Calculated properties

Task: estimate the HSE result for the ($\mathrm{F_{O}}$–$\mathrm{C_{Al}}$) defect complex in alpha-Al$_{2}$O$_{3}$ (space group R$\bar{3}$c, No. 167) (lowest-energy configuration for each charge state) (remark: the supercell may bias an open shell's anisotropy; not checked against measurements).
Answer: transition level above the valence band top at a hydrostatic volume change of -1.5% (+1/0) 4.754 eV, transition level above the valence band top at a hydrostatic volume change of +1.5% (+1/0) 4.713 eV, transition level above the valence band top at -2% biaxial strain in the (001) plane (+1/0) 4.870 eV, transition level above the valence band top at -1% strain under uniaxial stress along [100] in the most favourable orientation (+1/0) 4.756 eV and transition level above the valence band top at +1% strain under uniaxial stress along [100] in the most favourable orientation (+1/0) 4.673 eV

Q: What does HSE give for F on N's site in wurtzite GaN (space group P63mc) (in its lowest form at each charge) (remark: not checked against measurements)?
A: The transition level above the valence band top at a hydrostatic volume change of -1.5% (+2/0) is 2.694 eV, the transition level above the valence band top at a hydrostatic volume change of +1.5% (+2/0) is 2.711 eV, the transition level above the valence band top at -2% biaxial strain in the (001) plane (+2/0) is 2.520 eV, the transition level above the valence band top at +2% biaxial strain in the (001) plane (+2/0) is 2.687 eV, the transition level above the valence band top at -1% strain under uniaxial stress along [100] in the most favourable orientation (+2/0) is 2.598 eV and the transition level above the valence band top at +1% strain under uniaxial stress along [100] in the most favourable orientation (+2/0) is 2.665 eV.

Q: What does HSE give for the ($\mathrm{Cu_{i}}$–$\mathrm{N_{O}}$) defect complex in monoclinic HfO$_{2}$ (space group P2$_{1}$/c, No. 14) (lowest-energy configuration for each charge state) (remark: the supercell may bias an open shell's anisotropy; not checked against measurements)?
A: The transition level above the valence band top at a hydrostatic volume change of -1.5% (+2/+1) is 1.610 eV, the transition level above the valence band top at a hydrostatic volume change of +1.5% (+2/+1) is 1.612 eV, the transition level above the valence band top at -2% biaxial strain in the (001) plane (+2/+1) is 1.638 eV, the transition level above the valence band top at +2% biaxial strain in the (001) plane (+2/+1) is 1.633 eV, the transition level above the valence band top at -1% strain under uniaxial stress along [100] (+2/+1) is 1.616 eV and the transition level above the valence band top at +1% strain under uniaxial stress along [100] (+2/+1) is 1.594 eV.

Q: What does HSE give for the point defect $\mathrm{Sc_{Si}}$ in diamond cubic Si (space group Fd$\bar{3}$m, No. 227) (lowest-energy configuration for each charge state)?
A: The transition level above the valence band top at a hydrostatic volume change of -1.5% (0/-1) is 0.390 eV, the transition level above the valence band top at a hydrostatic volume change of +1.5% (0/-1) is 0.340 eV, the transition level above the valence band top at -2% biaxial strain in the (001) plane in the most favourable orientation (0/-1) is 0.347 eV, the transition level above the valence band top at +2% biaxial strain in the (001) plane in the most favourable orientation (0/-1) is 0.174 eV, the transition level above the valence band top at -1% strain under uniaxial stress along [110] in the most favourable orientation (0/-1) is 0.308 eV and the transition level above the valence band top at +1% strain under uniaxial stress along [110] in the most favourable orientation (0/-1) is 0.317 eV.